DFT results

r2SCAN run on Zr2Zn2Al (Cmmm) finished: nearest neighbours (Zn–Zn) = 2.51 Å, nearest neighbours (Zn–Al) = 2.64 Å, nearest neighbours (Zr–Zn) = 2.87 Å
r2SCAN run on AgSnSe2 (P4/mmm) finished: colour CIELAB (L*) = 69, colour CIELAB (a*) = 1, colour CIELAB (b*) = -12, colour CIELAB (C*) = 12